{"compound": "SrNiGe3", "space_group": "I4mm", "method": "r²SCAN", "T_c (μ* = 0.10) [K]": 0.88, "T_c (μ* = 0.16) [K]": 0.14}
{"compound": "LaPtSn", "space_group": "P-62m", "method": "r²SCAN", "T_c (μ* = 0.10) [K]": 0.00, "T_c (μ* = 0.16) [K]": 0.00}